## adsorbate-free TiN(100) versus a-Si<sub>3</sub>N<sub>4</sub> with coverages of 4.3 NH<sub>2</sub> nm⁻² and 4.3 NH nm⁻², initial uptake of bis(cyclopentadienyl)ruthenium after the inhibitor butanal (100 Pa; a layer with a one-molecule gap in each cell wherever it stays), partial pressure of the precursor: 10 Pa
transition-state theory on optB88-vdW//r2SCAN+rVV10 (no better than guessing on published processes) results
remark: r2SCAN+rVV10 missed its lab check on sticking probabilities; first steps on ideal surfaces, not a film's selectivity; one patch of a glass that a learned potential made; the limits are for a further step that takes 1 s or no time; the slab has a lower form; this approach missed its lab check on selectivity; uptake on TiN(100) is rough
lower-bound estimate of the decadic logarithm of the uptake-rate ratio of TiN(100) to Si<sub>3</sub>N<sub>4</sub> at 150 °C: -14.2
lower-bound estimate of the decadic logarithm of the uptake-rate ratio of TiN(100) to Si<sub>3</sub>N<sub>4</sub> at 250 °C: -11.4
lower-bound estimate of the decadic logarithm of the uptake-rate ratio of TiN(100) to Si<sub>3</sub>N<sub>4</sub> at 350 °C: -10.8
upper limit of the common logarithm of the ratio of the uptake rate on the (100) surface of TiN to that on Si<sub>3</sub>N<sub>4</sub> at 150 °C: -12.0
upper limit of the common logarithm of the ratio of the uptake rate on the (100) surface of TiN to that on Si<sub>3</sub>N<sub>4</sub> at 250 °C: -9.6
upper limit of the common logarithm of the ratio of the uptake rate on the (100) surface of TiN to that on Si<sub>3</sub>N<sub>4</sub> at 350 °C: -7.9